outward hydrogen transport at the (100)-oriented tungsten surface (absorbed H (up to 2.15 Å deep) to adsorbed, each in its lowest-energy site, 1.2 atoms/nm², over-barrier hopping only) was studied in RPBE + harmonic transition-state theory on rescaled rev-vdW-DF2 geometries and vibrations (remark: the same calculation in rev-vdW-DF2 missed its lab check; almost no barrier, so only a formal rate), where its log₁₀ k (T = 200 °C, k in s⁻¹) equals 13.0, its log₁₀ k (T = 300 °C, k in s⁻¹) equals 13.1 and its log₁₀ k (T = 400 °C, k in s⁻¹) equals 13.1.

near-surface diffusion of atomic N into the Mo(100) slab (N coverage 1.3 atoms/nm², from the most stable surface site to the most stable subsurface site up to 2.15 Å deep) was studied in BEEF-vdW + harmonic transition-state theory on rescaled rev-vdW-DF2 geometries and vibrations (remark: the same calculation in rev-vdW-DF2 missed its lab check; run without spin, though it may be magnetic), where its log₁₀ k (T = 200 °C, k in s⁻¹) equals -28.5, its log₁₀ k (T = 300 °C, k in s⁻¹) equals -21.3 and its log₁₀ k (T = 400 °C, k in s⁻¹) equals -16.2.

inward hopping of O atoms at the Ti₅Si₃(0001) surface with Si/Ti termination (2.1 O atoms/nm², from the lowest-energy site within 2.15 Å below the surface to the lowest-energy site at a depth of 2.15–4.3 Å) was studied in r2SCAN+rVV10 + harmonic transition-state theory on rescaled rev-vdW-DF2 geometries and vibrations (remark: not checked against measurements; the slab may have a lower magnetic state), where its log₁₀ k (T = 200 °C, k in s⁻¹) equals -16.8, its log₁₀ k (T = 300 °C, k in s⁻¹) equals -11.6 and its log₁₀ k (T = 400 °C, k in s⁻¹) equals -8.0.

inward diffusion of S at the Si-terminated CoSi2(111) surface (2.0 S atoms/nm², from its most stable site on the surface to that up to 2.58 Å deep) was studied in rev-vdW-DF2 + harmonic transition-state theory (remark: not checked against measurements; the thin clean slab is slightly more stable with its upper planes slid; a lower route may have been missed; the saddle leads to a state with a displaced host atom), where its log₁₀ k (T = 200 °C, k in s⁻¹) equals -34.3, its log₁₀ k (T = 300 °C, k in s⁻¹) equals -26.2 and its log₁₀ k (T = 400 °C, k in s⁻¹) equals -20.5.

Within RPBE + harmonic transition-state theory on rescaled rev-vdW-DF2 geometries and vibrations, outward diffusion of F at the Si-terminated hexagonal MoSi2(10-11) surface (the most weakly bound atom of an adsorbed layer of 9.8 F atoms/nm² (7 per cell), with the others left on the surface, from its most stable site 2.15 to 4.3 Å deep to that up to 2.15 Å deep) (remark: not checked against measurements; metastable, as a structure with a displaced host atom lies lower) is found to have a log₁₀ k (T = 200 °C, k in s⁻¹) of 7.2, a log₁₀ k (T = 300 °C, k in s⁻¹) of 8.2 and a log₁₀ k (T = 400 °C, k in s⁻¹) of 8.9.

Within r2SCAN+rVV10 + harmonic transition-state theory on rescaled rev-vdW-DF2 geometries and vibrations, outward F diffusion at TiSi(210) (Si/Ti termination) (axes b < c < a, 1.0 F atoms/nm², from its most stable site up to 2.15 Å deep to that on the surface) (remark: not checked against measurements; a host atom moved far off its site) is found to have a log₁₀ k (T = 200 °C, k in s⁻¹) of 8.5, a log₁₀ k (T = 300 °C, k in s⁻¹) of 9.3 and a log₁₀ k (T = 400 °C, k in s⁻¹) of 9.8.

Within BEEF-vdW + harmonic transition-state theory on rescaled rev-vdW-DF2 geometries and vibrations, O in-diffusion at C49-TiSi₂(021) with Si termination (axes a < c < b, the most weakly bound atom of an adsorbed layer of 4.9 O atoms/nm² (4 per cell), with the others left on the surface, from its most stable site on the surface to that up to 2.37 Å deep) (remark: not checked against measurements; the real surface would probably be partly covered by its own adatoms) is found to have a log₁₀ k (T = 200 °C, k in s⁻¹) of -10.4, a log₁₀ k (T = 300 °C, k in s⁻¹) of -6.3 and a log₁₀ k (T = 400 °C, k in s⁻¹) of -3.5.

near-surface diffusion of atomic P into the Rh(111) slab (1.8 P nm⁻², incorporation from the most stable surface site into the most stable subsurface site (2.15–4.3 Å deep)) was studied in r2SCAN+rVV10 + harmonic transition-state theory on rescaled rev-vdW-DF2 geometries and vibrations (remark: not checked against measurements; the slab may have a lower magnetic state; the saddle leads to a state with a displaced host atom), where its log₁₀ k (T = 200 °C, k in s⁻¹) equals -28.4, its log₁₀ k (T = 300 °C, k in s⁻¹) equals -21.3 and its log₁₀ k (T = 400 °C, k in s⁻¹) equals -16.2.

outward hydrogen transport at the (101̄1)-oriented ruthenium surface (absorbed H (up to 2.15 Å deep) to adsorbed, each in its lowest-energy site, 1.5 atoms/nm², over-barrier hopping only) was studied in rev-vdW-DF2 + harmonic transition-state theory (remark: this method missed its lab check), where its log₁₀ k (T = 200 °C, k in s⁻¹) equals 7.2, its log₁₀ k (T = 300 °C, k in s⁻¹) equals 8.3 and its log₁₀ k (T = 400 °C, k in s⁻¹) equals 9.0.

The reaction Si-O + CH3OH → Si-OCH3 + H-O of one molecule with one Si-O bond in Si₂₂C₂₂O₃₃H₆₆ model of organosilicate glass (SiCOH) with a methyl-to-silicon ratio of 1 (for one 1.63 Å Si–O bond selected for low product energy, attacked Si coordinated by 4 O, leaving O by 2 Si, Si–O–Si angle 128°) was studied in transition-state theory on r2SCAN+rVV10 (remark: not checked against measurements; the glass is a bond-switching model; may be several orders of magnitude too high; no tunnelling or back reaction), where its log10(k/s⁻¹) at 25 °C, with the molecule already next to the bond equals -15.9 and its common logarithm of the rate per bond in s⁻¹ at sorption equilibrium with 1 bar of gas at 25 °C equals -24.3.